Simulation summary

formula  symmetry  case  theory  remark  result
Si0.5Ge0.5(100), with OH on each dimer's Si and H on its Ge, on alternate sides of the row  -  Cl atom (bonded to H and 3 F) of intact adsorbed ClF3, coverage 0.82 per nm²  HSE06 ΔSCF on r2SCAN+rVV10 geometries  not checked against measurements; one random arrangement of the alloy; at best metastable, as a reacted form is lower; less sure, as electrons probably drifted into a level that the hole pulls down  shift in Cl 2p3/2 core ionisation energy relative to chlorine attached to 3 F in ClF3 gas -6.23 eV
reaction Ni(CH3C(O)CHC(CH2)O)(acac)* → Ni(acac)* + CH3C(O)CHC(CH2)O* on Si-terminated NiSi2(111)  -  acac: acetylacetonate  r2SCAN+rVV10//rev-vdW-DF2  the same calculation in rev-vdW-DF2 missed its lab check; the barrier may be far too high, as the path may not begin at the reactant's lowest pose  reaction barrier measured from the adsorbed reactant 0.57 eV
C2H5 adsorbate on the Mo(110) slab with a pre-existing adlayer of 2.3 Cp rings/nm²  -  lateral cell area: 1.75 nm²  RPBE//rev-vdW-DF2  the same calculation in rev-vdW-DF2 missed its lab check on clean surfaces  ΔE_form (ref. CH4(g) and H2(g)) 1.74 eV
CuAu-I ordered InGaAs2  P-4m2, no. 115  Zn(Ga)–V(As), In and Ga in alternate (001) planes (the real alloy is mostly random), charge 0, atom: As with 1 Zn at 2.39 Å, 1 Ga at 2.45 Å and 2 In at 2.61 Å, 2.4 Å from the defect  HSE06 ΔSCF on r2SCAN geometries  such values missed their lab check; one k-point can split like atoms by about 0.3 eV  As 3d core-level binding energy shift from the defect-free crystal -0.26 eV
perfect crystal of C11b MoSi2  -  strained in tension perpendicular to (101) at 0 K, lateral lattice vectors frozen, shear not allowed, minimal cell and hence no slip, tensile stress > 0  RPBE  -  normal stress at 0% strain 0.2 GPa; normal stress at 3% strain 11.2 GPa; normal stress at 6% strain 20.1 GPa; normal stress at 9% strain 27.0 GPa; normal stress at 12% strain 32.1 GPa; normal stress at 15% strain 35.5 GPa
SiH2CH3 adsorbed on Si-terminated NbSi2(10-12) precovered with 16.3 F per nm²  -  lateral cell area: 1.53 nm²  RPBE//rev-vdW-DF2  the same calculation in rev-vdW-DF2 missed its lab check on clean surfaces; the surface itself rearranges; the layer rearranges into a higher form than its reference, and a lower one may exist; the layer has a lower arrangement that the search missed; may include a further rebuilding of the surface  formation energy relative to CH4(g), SiH4(g) and H2(g) 1.68 eV; change in adsorption energy relative to the clean surface (positive = weaker binding) 1.76 eV
non-crystalline In-Zn oxide of metal composition In:Zn = 5:1  -  O atom (bonded to 3 In; to 4 In and 1 Zn without the defect; 1.53 Å from the defect) at interstitial H (charge -1; as a hydroxyl; nearest metals Zn at 2.2 Å, In at 2.4 Å, In at 2.5 Å, In at 2.7 Å and In at 3.1 Å)  HSE06 on r2SCAN geometries  such values missed their lab check; a learned potential made the glass; the structure isn't a minimum in HSE06; it may ionize in a larger cell; metals trap two of the electrons, and in HSE06 such forms are almost never as stable as charge +1; includes a lasting rearrangement of the glass  oxygen-17 quadrupolar coupling C_Q -1.47 MHz
boron interstitial close to the amorphous Al2O3/amorphous InGaZn4O7 interface  -  1.2 Å from interface 1 in a-InGaZn4O7, bonded to 3 O for q = +3 and to 3 O for q = +1  r²SCAN  one site in one model; one charge is only metastable; not converged with the cell's size; its depth differs with its charge; the same calculation in HSE06 missed its lab check  +3/+2 CTL referenced to the VBM of amorphous InGaZn4O7 3.76 eV
(-111)-oriented monoclinic HfO2 with a hydroxylated surface holding 2.3 terminal OH, 2.3 bridged OH and 2.3 H2O per square nanometre  -  surface Hf atom (bonded to 6 O, and to N of the adsorbate; 1.9 Å below the adsorbate-free surface's top heavy atom) beside reacted Hf(NMe2)4 (split into C6H19HfN3 (with H from the slab, on Hf and O) and C2H7N (with H from the slab, with no bond to the surface)), adsorption density 0.76 nm⁻²  r2SCAN ΔSCF on r2SCAN+rVV10 geometries  its lab check passed, but had no case like this; its calibration, in a metal, may not carry over; other products may be lower; less sure for a transition metal in a compound  BE(Hf 4f7/2) relative to E_vac of the surface prior to adsorption (single-line experimental calibration) 20.79 eV
Y-decorated O vacancy (2 Y for 2 adjacent Hf) near the interface of m-HfO2(001) on a-SiO2  -  distance to interface 1 = 0.2 Å, in m-HfO2  HSE  one site in one model; the defect moves or rebonds away from this site  net spin magnetic moment in charge state +1 1 μB; maximum on-site spin moment from Hirshfeld partitioning, on O, charge state +1 0.74 μB
intermediate in H3PO4-assisted hydrolysis of the Ge-Si bond of GeH(OH)2-SiH3, a SiGe cluster model, in aqueous solution  -  3 further explicit waters, etchant at 1 mol/L, direct path with no adduct; at this point: with the bond broken and a new group on the center  B3LYP-D4/C-PCM  -  interatomic distance r(Ge-Si) for the bond to the departing group 4.228 angstrom
cubic Sc2O3  Ia-3  interstitial Ge, in the lowest form on its migration path  HSE  not checked against measurements  minimum principal component of the elastic dipole tensor, charge state +4, Fermi level at the valence band maximum (positive for expansion) 13.4 eV; P2 (principal elastic dipole components ordered P1 ≤ P2 ≤ P3, positive = expansive), q = +4, EF = E_VBM 13.4 eV; largest principal elastic dipole component, q = +4, Fermi level referenced to and set at the VBM (positive sign for lattice dilation) 16.7 eV
orthorhombic TiSi2 (titanium disilicide)  Cmcm, no. 63  Rh(Si) center, energetically preferred site among the inequivalent ones  r²SCAN  not checked against measurements  solution energy of Rh relative to bulk Rh and bulk Si -0.82 eV
α-AlF3  R-3c  S on F's site  HSE  the carriers may be the host's own; a charge may not be stable; a further charge may be stable; not checked against measurements  highest thermodynamically stable charge state 5 e
In-Ga-Zn oxide (amorphous, 10:1:1 metal atomic ratio)  -  O atom (bonded to 3 In; to 4 In without the defect; 3.47 Å from the defect) at an O vacancy holding two H (charge +2; as one H on metal and a hydroxyl; the missing O was bonded to 2 In and 1 Ga; nearest metals Ga at 1.8 Å, In at 2.0 Å, In at 2.3 Å, In at 3.2 Å and In at 3.5 Å)  r²SCAN  such values missed their lab check; a learned potential made the glass  oxygen-17 quadrupolar coupling C_Q 2.33 MHz; asymmetry parameter of the nuclear quadrupole interaction 0.69
gas-phase dissociative electron attachment e⁻ + Si(nPr)(OMe)3 → Si(OMe)3⁻ + nPr  -  -  CCSD(T)//ωB97X-D3(BJ)  not checked against measurements  thermodynamic threshold (T = 0 K) 2.60 eV